DFT (PBEsol) gives monoclinic HNaO(110) surface (9.4 Å thin film) a γ_surf of 0.17 J m-2.
GLLB-SC gives C₄PbSi₃ (P3m1) a reciprocal of the direction-averaged inverse hole effective mass of 0.649 m_e.